Formula	Case	Method	Remark	Result
(001)-oriented monoclinic HfO2 between (001)-oriented Ti3AlC electrodes	Al atom (bonded to 8 Ti at 2.65 to 2.84 Å; in the electrode's outer plane) in a stack	r²SCAN ΔSCF	atoms' shifts narrowly missed their lab check; one small model of the interface; the stack's own moments are left out	Al 2p CEBE (zero at EF, scale calibrated to one measured line) 71.56 eV
Al-doped HfO2/SiO2 on Si(001)	Al atom (bonded to 4 O at 1.73 to 1.82 Å; 0.9 Å into the amorphous HfO2 from the SiO2/HfO2 interface nearest the channel's lower face) in a stack	r²SCAN ΔSCF on HSE06 geometries	atoms' shifts narrowly missed their lab check; one small model of the interface; a final state kept from drawing electrons into an empty level	Al 2p binding energy relative to the Si valence band maximum, calibrated to one experimental peak 75.90 eV
W(110)/a-Al2O3/W(110) (+6.2 O/nm²)	mean line of the regular Al atoms 3 to 5.5 Å from the metal in the amorphous Al2O3 in a stack	LAK ΔSCF on r²SCAN geometries	one small model of the interface; the stack has a lower, rebuilt form; the oxide's binding energies are probably too high	Al 2p CEBE (zero at EF, scale calibrated to one measured line) 75.54 eV
Ga-terminated GaSb(001)/Al2O3 heterostructure	mean line of the regular Al atoms inside the amorphous Al2O3 in a stack	HSE06 ΔSCF	one small model of the interface	Al 2p core-level binding energy with respect to the valence band maximum of GaSb, calibrated against one experimental line 75.34 eV
monoclinic HfO2(010) sandwiched between TiN(001) electrodes with an excess of 7.5 O atoms/nm²	added Al atom (bonded to 5 O at 1.82 to 1.87 Å; 3.4 Å into the monoclinic HfO2(010) from the electrode's outer plane) at Al on Hf's site (3.4 Å into the monoclinic HfO2(010) from the electrode's outer plane) in a stack	PBEsol ΔSCF on r²SCAN geometries	atoms' shifts narrowly missed their lab check; one small model of the interface; the oxide's binding energies are probably too high	Al 2p CEBE (zero at EF, scale calibrated to one measured line) 74.25 eV
TiN(001)/a-Al2O3/TiN(001) stack with 5.2 extra O atoms per nm²	Al atom (bonded to 4 O at 1.78 to 1.80 Å; 3.2 Å into the amorphous Al2O3 from the electrode's outer plane) in a stack	r²SCAN ΔSCF	atoms' shifts narrowly missed their lab check; one small model of the interface; the stack has a lower, rebuilt form; the oxide's binding energies are probably too high	Al 2p CEBE (zero at EF, scale calibrated to one measured line) 74.13 eV
Al2O3 on (0001) 4H-SiC	mean line of the regular Al atoms inside the amorphous Al2O3 in a stack	HSE06 ΔSCF	one small model of the interface	Al 2p core-level binding energy referenced to the VBM of 4H-SiC and calibrated against one experimental peak 74.03 eV
monoclinic ZrO2(010) sandwiched between TiN(001) electrodes with an excess of 5.5 O atoms/nm²	added Al atom (bonded to 5 O at 1.75 to 2.08 Å; 3.4 Å into the monoclinic ZrO2(010) from the electrode's outer plane) at Al on Zr's site (3.4 Å into the monoclinic ZrO2(010) from the electrode's outer plane) in a stack	LAK ΔSCF on r²SCAN geometries	atoms' shifts narrowly missed their lab check; one small model of the interface; includes a wider rearrangement of the stack; atoms move off their sites; the oxide's binding energies are probably too high	Al 2p CEBE (zero at EF, scale calibrated to one measured line) 74.41 eV